Computed values

According to r²SCAN+U, a substitutionally disordered alloy of CaSn0.875V0.125O3 [Pnma] has an atomic volume of 12.2 Å³/atom. According to r²SCAN with HSE06 band edges, Sn_i in chalcopyrite-type zinc tin phosphide has a (+4/+3) defect level above the top of the valence band of 0.26 eV and a (+4/+3) defect level below the bottom of the conduction band of 1.42 eV. At the r2SCAN level, the (110) surface plane of CoFe3 [P4/mmm] (outermost layer 2 Fe, subsurface FeCo) shows a vacuum work function of 3.72 eV. According to r²SCAN with HSE06 band edges, F_O in SrCaC2O6 [Pmc2_1] (2b site (0.5, 0.15, 0.88)) has a number of singly occupied orbitals in the +1 charge state of 0.00, a number of singly occupied orbitals in the 0 charge state of 1 and a number of singly occupied orbitals in the -1 charge state of 0.00. At the r²SCAN+U level, the (001) surface plane of CoNiCaF6 [P4_2nm] (outermost layer 2 F, subsurface Ni, from the bulk band edges) shows an ionization energy of 6.74 eV. At the HSE06 level, a substitutionally disordered alloy of LaPd0.5V0.5O3 [Pnma] shows a computed energy band gap of 2.54 eV. According to r2SCAN, Hf on Al's site next to Zn on Al's site in alpha-Al2O3 [R-3c] has a (+2/+1) defect level above the top of the valence band of -0.24 eV, a (+1/0) defect level above the top of the valence band of 0.16 eV and a (0/−1) defect level above the top of the valence band of 6.50 eV. According to r2SCAN, the (012) surface plane of Pd3NiSi4 [P2_1/m] (outermost layer 4 Si, subsurface NiPd3) has an E_surf of 1.29 J m⁻². According to r2SCAN, the (010) surface of BaCaAu3 [Cmcm] (ending in Ca over Au) has a vacuum work function of 2.74 eV. According to r2SCAN, CaPtP [Pmc21] has an electronic density of states N(EF) with SO coupling of 0.07 per eV per atom and a cohesive energy including spin-orbit coupling of 4.81 eV atom⁻¹. At the r²SCAN with HSE06 band edges level, Sr_Ag in AgSrSF [P4/nmm] (defect formation energy minimized over growth conditions) (remark: further charges may be stable; The perfect crystal gains by a distortion that a defect or a carrier set off in another calculation, so it is probably unstable at 0 K, and these numbers are for the undistorted form) shows a defect formation energy with EF halfway between the VBM and CBM of 2.32 eV. At the HSE06 level, the (100) surface of beta-TeO2 [Pbca] (ending in Te over O, from the bulk band edges) shows an ionization energy of 5.66 eV. According to r²SCAN with HSE06 band edges, As_Si in thortveitite-type yttrium pyrosilicate (defect formation energy minimized over growth conditions) has a defect formation energy with EF halfway between the VBM and CBM of 1.08 eV. At the r2SCAN level, the (10-10) surface plane of BeLiSb [P6_3mc] (outermost layer a half-occupied layer of Li, subsurface BeSb) shows a computed surface bandgap Eg of 0.69 eV. At the r2SCAN level, the (010) surface plane of Au3Y [Pmmn] (outermost layer a half-occupied layer of YAu, subsurface Au) shows a vacuum work function of 3.43 eV. According to r2SCAN, the (10-10) surface of hcp Au [P63/mmc] (ending in Au over Au) has a directionally averaged tensile surface stress of 2.6 N/m. According to DD-RSH-CAM, Tm_Na in Li3NaSiO4 [I4_1/a] (remark: further charges may be stable; 4f levels left out) has a (+2/+1) defect level above the top of the valence band of 7.00 eV, a (+2/+1) defect level below the bottom of the conduction band of 2.23 eV, a (+1/0) defect level above the top of the valence band of 7.54 eV and a (+1/0) defect level below the bottom of the conduction band of 1.69 eV. At the HSE06 level, the (010) surface plane of AlScLa2S6 [P2_1/c] (outermost layer S, subsurface S and La, from the bulk band edges) shows a CBM depth below vacuum of 3.85 eV. According to r²SCAN+rVV10, the (112) surface plane of PdKPS4 [P4_2/mnm] (outermost layer S, subsurface a half-occupied layer of P and 2 S) has an E_surf of 0.40 J m⁻². According to HSE06, B on Ge's site next to a vacancy of Ge in zinc-blende SiGe [F-43m] (an ordered alloy) (remark: B_Ge–v_Ge(0) can rearrange into a lower defect; v_Ge(0) can rearrange into a lower defect) has a binding energy Eb for (B_Ge–V_Ge)× from B_Ge′ + V_Ge× + h⁺ (energy released on pairing) of 0.48 eV. According to r²SCAN with HSE06 band edges, V_N in Mg8B5N10I [Imma] (16j site at (0.14, 0.04, 0.65)) (remark: further charges may be stable) has a ZPL (h⁺ capture at q = 0) of 2.97 eV, a relaxation energy E_rel (hole capture, initial charge 0) of 0.99 eV, a ⟨ħω⟩ (h⁺ capture, initial q = 0) of 105 meV, a classical barrier ΔEb for non-radiative hole capture in the 0 charge state of 0.98 eV, a vertical emission energy for radiative hole capture by the 0 state of 1.98 eV and a 300 K emission peak width (FWHM) for capture of a VBM hole by the 0 charge state of 0.77 eV. At the r2SCAN level, the (110) surface of wurtzite-stannite Cu2HgGeS4 [Pmn21] (ending in HgS over CuS) shows an E_surf of 0.26 J m⁻². At the HSE06 level, the (10-10) surface plane of Nb2Rb3Br9 [P6_3/mmc] (outermost layer Br, subsurface a half-occupied layer of Rb and 4 Br, from the bulk band edges) shows a CBM depth below vacuum of 3.66 eV. According to r²SCAN+rVV10, the (130) surface plane of AgYBaSe3 [Cmcm] (outermost layer Ag, subsurface BaSe, from the bulk band edges) has an ionization energy of 4.37 eV.